Computed values

* KGdPdO3 (space group C2/m, no. 12): HSEsol calculated E_gap 2.4 eV
* La2GeI2 (space group R-3m), As substituting for Ge, 1 in 7: r²SCAN+D3(BJ) (remark: doubtful) net spin magnetization integrated over the cell 0.467 μB, largest local spin magnetic moment μ_spin 0.014 μB
* LuSn2 (space group Cmcm, no. 63), (001) surface plane, 10.6 Å thick: DFT-r2SCAN specific surface energy 1.0 J m-2
* Ca2Au3Bi (space group P6/mmm): mBEEF (remark: doubtful) density of states within about 0.4 eV of the Fermi energy 0.346 states/eV per atom
* Pb3SnO6 (space group R-3, no. 148): DFT-r2SCAN harmonic mean of the directional hole effective masses 1.359 m0
* Y5NiAu4 (space group P4/mmm, no. 123), (110) surface plane, 5.0 Å thick: DFT (LDA) (remark: doubtful: it includes the strain energy of another functional's geometry) specific surface energy 1.4 J m-2
* Sc2FeAg (space group P4/mmm, no. 123), neutral Ag_Sc, periodic cell with 32 atoms: OFR2 density of states within about 0.4 eV of the Fermi energy 0.588 states/eV per atom
* AuInSn (space group P63mc, no. 186): DFT-r2SCAN lattice constant a 4.524 Å, cell parameter along the c axis 8.229 Å
* La3NOS2 (space group C2/m), Se substituting for S (6-fold site), 1 in 8: GW (G₀W₀@r²SCAN) calculated largest energy gap near the Fermi level 2.938 eV, calculated energy gap between occupied and unoccupied states 2.938 eV
* Ba2PbF6 (space group Immm): DFT-PBEsol θD from the mean sound velocity 257.4 K
* Rh2Pt (space group I4/mmm, no. 139): MACE-MPA-0 (machine-learned potential) (remark: without LO-TO splitting) highest Γ-point phonon frequency 204 cm-1
* IrRhNi2 (space group P4mm): DFT-r2SCAN density of states within about 0.4 eV of the Fermi energy 1.296 states/eV per atom, spin polarisation near the Fermi level -25.55 %, largest local spin magnetic moment μ_spin 0.824 μB
* NiAl5 (space group P-3m1, no. 164): MS0 density of states within about 0.2 eV of the Fermi energy 0.380 states/eV per atom
* NaAuO2 (space group Cmcm, no. 63), neutral Vac_Au, periodic cell with 48 atoms: DFT-r2SCAN average outward relaxation of the first-neighbor shell around the defect 0.181 Å, greatest distance moved by any host atom 0.250 Å
* ZrCu6Ga6 (space group Immm): DFT-HSE06 (remark: doubtful: it includes the strain energy of another functional's geometry) heat of formation -0.3 eV per atom
* SnGeSi4 (space group P-3m1, no. 164), neutral Si_Sn, periodic cell with 36 atoms: rev-vdW-DF2 density of states within about 0.4 eV of the Fermi energy 0.079 states/eV per atom